Computed values

At the WC level, Cd4SeTe3 in Pm (remark: doubtful: it includes the strain energy of another functional's geometry) shows a total energy with respect to the Cm configuration with 42% unlike-atom pairs of -2.020 meV atom⁻¹. According to DFT (r2SCAN), In3AlAs4 in Cm (Cm order with 46% unlike pairs) has a total energy with respect to the Cm configuration with 42% unlike-atom pairs of -3.793 meV atom⁻¹. According to DFT (PBE), AlGa3N4 in Cm (Cm order with 46% unlike pairs) (remark: doubtful: it includes the strain energy of another functional's geometry) has a total energy with respect to the Cm configuration with 42% unlike-atom pairs of -2.081 meV atom⁻¹. According to PET-OMAD-S (machine-learned potential), Ga3AlSb4 in Cc has a total energy with respect to the Cm configuration with 42% unlike-atom pairs of 0.001 meV atom⁻¹. According to r2SCANh, ScAl3N4 in Pm (remark: doubtful: it includes the strain energy of another functional's geometry) has a total energy with respect to the Cm configuration with 42% unlike-atom pairs of -17.67 meV atom⁻¹. According to DFT (LDA), GaAl3As4 in Cc (remark: doubtful: it includes the strain energy of another functional's geometry) has a total energy with respect to the Cm configuration with 42% unlike-atom pairs of 0.011 meV atom⁻¹. According to DFT (PBEsol), SnSi3Ge4 in Pm (remark: doubtful: it includes the strain energy of another functional's geometry) has a total energy with respect to the Cm configuration with 42% unlike-atom pairs of -5.581 meV atom⁻¹. At the PET-OMAD-S (machine-learned potential) level, Al4PAs3 in Cm (Cm order with 46% unlike pairs) shows a total energy with respect to the Cm configuration with 42% unlike-atom pairs of -0.440 meV atom⁻¹. At the SCAN level, In3GaN4 in Pm (remark: doubtful: it includes the strain energy of another functional's geometry) shows a total energy with respect to the Cm configuration with 42% unlike-atom pairs of -7.436 meV atom⁻¹. According to MACE-MPA-0+D3(BJ) (machine-learned potential), Zn4SSe3 in Pm has a total energy with respect to the Cm configuration with 42% unlike-atom pairs of 2.273 meV atom⁻¹. According to DFT (PBEsol), BeZn3Te4 in Cm (Cm order with 46% unlike pairs) (remark: doubtful: it includes the strain energy of another functional's geometry) has a total energy with respect to the Cm configuration with 42% unlike-atom pairs of -2.595 meV atom⁻¹. At the WC level, In3AlSb4 in Cm (remark: doubtful: it includes the strain energy of another functional's geometry) shows a total energy with respect to the Cm configuration with 42% unlike-atom pairs of 4.690 meV atom⁻¹.